Simulation summary

## CsNa2As in Fm-3m
MACE-MPA-0 (machine-learned potential) results
E_f: -0.28 eV/atom